Calculated properties

LAK + Landauer transport predicts that Sn at the (10-13)[1-210] symmetric tilt grain boundary in hcp Ru (substituting for Ru, 2.25 solute atoms per nm²) (remark: the same calculation in r2SCAN missed its lab check on pure metals' clean boundaries; may not be converged) has an added area-specific resistance vs. the undoped boundary of 0.206 fΩ m², an area-specific resistance of 0.524 fΩ m², a 1 − T̄ (T̄ = mean electron transmission probability) of 48.1 % and a Landauer conductance per unit area of 0.9168 ×10¹⁵ S/m². LAK + Landauer transport gives the Mg impurity in a Σ7 [-111](321) symmetric tilt boundary of FCC Ir (substitutional at Ir site, 1.21 solute atoms/nm²) (remark: the same calculation in r2SCAN missed its lab check on pure metals' clean boundaries; may not be converged) an added area-specific resistance vs. the undoped boundary of 0.031 fΩ m², an area-specific resistance of 0.848 fΩ m², a 1 − T̄ (T̄ = mean electron transmission probability) of 62.6 % and a Landauer conductance per unit area of 0.7378 ×10¹⁵ S/m². PBEsol + Landauer transport gives Ti impurity at the bcc W Σ9 (221)[1-10] symmetric tilt GB (substitutional at W site, 1.11 solute atoms/nm²) (remark: the same calculation in r2SCAN missed its lab check on pure metals' clean boundaries; may not be converged) an added area-specific resistance vs. the undoped boundary of 0.040 fΩ m², an area-specific resistance of 1.72 fΩ m², a 1 − T̄ (T̄ = mean electron transmission probability) of 61.2 % and a Landauer conductance per unit area of 0.3560 ×10¹⁵ S/m². r²SCAN + Landauer transport predicts that the Zn-decorated Σ5 (310)[001] symmetric tilt grain boundary in bcc Mo (substitutional at Mo site, 1.27 solute atoms/nm²) (remark: this method missed its lab check on pure metals' clean boundaries; may not be converged) has an added area-specific resistance vs. the undoped boundary of 0.152 fΩ m², an area-specific resistance of 0.820 fΩ m², a 1 − T̄ (T̄ = mean electron transmission probability) of 50.2 % and a Landauer conductance per unit area of 0.6114 ×10¹⁵ S/m². PBEsol + Landauer transport gives Mn impurity at the fcc Rh Σ9 (114)[1-10] symmetric tilt GB (substitutional at Rh site, 3.26 solute atoms/nm²) (remark: the same calculation in r2SCAN missed its lab check on pure metals' clean boundaries; what a magnetic solute adds depends strongly on the functional; may not be converged) an added area-specific resistance vs. the undoped boundary of 0.138 fΩ m², an area-specific resistance of 0.557 fΩ m², a 1 − T̄ (T̄ = mean electron transmission probability) of 56.7 % and a Landauer conductance per unit area of 1.019 ×10¹⁵ S/m². LAK + Landauer transport predicts that Mo at the Σ5 (210)[001] symmetric tilt grain boundary in fcc Cu (substituting for Cu, 7.0 solute atoms per nm²) (remark: the same calculation in r2SCAN missed its lab check on pure metals' clean boundaries; may not be converged) has an added area-specific resistance vs. the undoped boundary of 0.916 fΩ m², an area-specific resistance of 1.06 fΩ m², a 1 − T̄ (T̄ = mean electron transmission probability) of 55.1 % and a Landauer conductance per unit area of 0.5188 ×10¹⁵ S/m². r²SCAN + Landauer transport gives NiAl (CsCl prototype) with Ni replaced by Co at the Σ5 [001](210) STGB (number of solute atoms per unit GB area = 1.36 nm⁻²) (remark: this method missed its lab check on pure metals' clean boundaries; the solute hardly binds there; the solute's site lies off the boundary plane; what a magnetic solute adds depends strongly on the functional; the functionals differ on the solute's moment; may not be converged) an added area-specific resistance vs. the undoped boundary of 0.083 fΩ m², an area-specific resistance of 0.900 fΩ m², a 1 − T̄ (T̄ = mean electron transmission probability) of 47.8 % and a Landauer conductance per unit area of 0.5311 ×10¹⁵ S/m².